DFT results

| crystal | symmetry | system | functional | remark | result | experimental value |
|---|---|---|---|---|---|---|
| NiN₄H₆O₄ | #12 | - | revPBE0 | - | computed energy band gap 4.8 eV | - |
| TiSTe | #24 | - | r2SCAN meta-GGA | - | V/N 32 A^3/atom | - |
| Ni₂PtTe₃Se₃ | #146 | - | DFT-LDA | - | D(E) averaged from about 0.2 eV below to about 0.2 eV above EF 0.449 states/eV per atom | - |
| Ag₂AsOF₅ | #44 | - | WC | - | electron band mass 0.54 m_0 | - |
| CdAlH5 | Immm | - | TM | - | V/N 10 A^3/atom | - |
| Al₄CuNb₅ | #123 | +0.8% (110) biaxial strain | r2SCAN meta-GGA | - | D(E) averaged from about 0.2 eV below to about 0.2 eV above EF 0.551 states/eV per atom; strain energy 0.312 meV/atom; average of the two in-plane principal stresses (tension taken as positive) 0.467 GPa | - |
| CuAlSiO4 | I-4 | - | r2SCAN meta-GGA | - | V/N 12 A^3/atom | - |
| WVNb₂ | #123 | - | r2SCAN meta-GGA | - | incompressibility 206 GPa | - |
| Sn₃TiS₇Se | #160 | +1% uniaxial deformation along [0001] | MVS | - | computed energy band gap 1.1 eV | - |
| ordered Sn₂.₅Si₀.₅C₂ | #8 | - | r2SCAN meta-GGA | - | D(E) averaged from about 0.2 eV below to about 0.2 eV above EF 0.310 states/eV per atom | - |
| WSr₃O₆ | #12 | - | HSE06 hybrid DFT | - | formation energy -2.8 eV atom⁻¹ | - |
| Au₅Mo | #10 | +0.8% (001) biaxial strain | HSE06 hybrid DFT | - | D(E) averaged from about 0.4 eV below to about 0.4 eV above EF 0.321 states/eV per atom; max. atomic spin moment ms 2.723 μ_B | - |
| CrCa₂I₆ | #162 | under 1 GPa | HSE06 hybrid DFT | - | net magnetization 0.4 μB/atom | - |
| TiV₂S₄Se₂ | #156 | - | rev-vdW-DF2 | - | formation energy -1.0 eV atom⁻¹ | - |
| kyanite (Al₂SiO₅) | - | - | SCAN | - | computed energy band gap 6.6 eV | band gap 9.4 eV (kyanite, 300 K, normal-incidence specular reflectance) |
| Sn₅AuSc | #123 | - | N12 | doubtful | D(E) averaged from about 0.2 eV below to about 0.2 eV above EF 0.522 states/eV per atom | - |